Task: estimate the WC result for orthorhombic Ta$_{2}$NbSi$_{6}$ (space group C222) (+4.5% shear deformation between [100] and [001]).
Answer: electronic DOS in a window of about ±0.2 eV centered on the Fermi energy 0.376 states/eV per atom